First-principles data

monoclinic TeSe2O6 (No. 4) | r²SCAN+rVV10 | formation energy -0.9 eV per atom
orthorhombic NiNbB (No. 62) | r2SCAN | formation energy -0.6 eV per atom
orthorhombic Zn2La5O2 (No. 46) | r²SCAN+rVV10 | formation energy -1.5 eV per atom
ZnGa2ON2 (P3m1) | r2SCAN | formation energy -1.0 eV per atom
cubic Ir2TaLi (No. 225) | r2SCAN | formation energy -0.7 eV per atom
rhombohedral Ca10Sr5Li2Si4S18 (No. 166) | r²SCAN+rVV10 | formation energy -2.1 eV per atom
orthorhombic WYB4 (No. 65) | r²SCAN+rVV10 | formation energy -0.6 eV per atom
NaBaNb2O6 (Fm-3m) | r2SCAN | formation energy -3.0 eV per atom
orthorhombic Ga8Au5Cs (No. 65) | r²SCAN+rVV10 | formation energy -0.2 eV per atom
orthorhombic Ta3SrO8 (No. 38) | r2SCAN | formation energy -3.1 eV per atom
HfOsAs (P31m) | r²SCAN+rVV10 | formation energy -0.6 eV per atom
tetragonal Sn3ThN (No. 129) | r²SCAN+rVV10 | formation energy -0.8 eV per atom
Li3Ti4PdPt3In3Sn (Cm) | r²SCAN+rVV10 | formation energy -0.7 eV per atom
rhombohedral MoInO2 (No. 166) | r²SCAN+U | formation energy -1.6 eV per atom
orthorhombic WTaB2 (No. 74) | r2SCAN | formation energy -0.6 eV per atom
CaY3Sc4Te8 (R-3m) | r2SCAN | formation energy -1.4 eV per atom
orthorhombic Nb2CuO6 (No. 23) | r2SCAN | formation energy -2.4 eV per atom
cubic PbDy3B (No. 221) | r2SCAN | formation energy -0.6 eV per atom
orthorhombic CdAs (No. 61) | r2SCAN | formation energy -0.2 eV per atom
tetragonal TaBeNF4 (No. 129) | r²SCANh | formation energy -2.8 eV per atom
hexagonal Ag5Ba (No. 191) | r²SCAN+rVV10 | formation energy -0.1 eV per atom
rhombohedral CuSiAsS (No. 160) | r²SCANh | formation energy -0.4 eV per atom
orthorhombic Au3AgRb3 (No. 63) | r²SCAN+rVV10 | formation energy -0.2 eV per atom
triclinic WBi3Sr3NaO12 (No. 1) | r2SCAN | formation energy -2.1 eV per atom
rhombohedral BiLi2SbSeS3 (No. 160) | r²SCAN+rVV10 | formation energy -0.8 eV per atom
Zr5Al3C (P63/mcm) | r2SCAN | formation energy -0.6 eV per atom
ThS2 (P-3m1) | HSE06+D3 | formation energy -2.1 eV per atom [experiment: ThS2 (Pnma): formation enthalpy = -626.3 kJ/mol (298 K)]
monoclinic Mn5Co3O16 (No. 8) | r²SCAN+U | formation energy -1.4 eV per atom
monoclinic Bi5AgS8 (No. 12) | r2SCAN | formation energy -0.4 eV per atom
In3MoS2 (P-6m2) | r²SCAN+rVV10 | formation energy -0.4 eV per atom
WO3 (Pbcn) | HSE06 | formation energy -2.1 eV per atom [experiment: WO3 (P21/c): formation enthalpy = -201.45 kcal/mol (298 K, yellow form)]
orthorhombic Ca3BC17 (No. 38) | r2SCAN | formation energy -0.1 eV per atom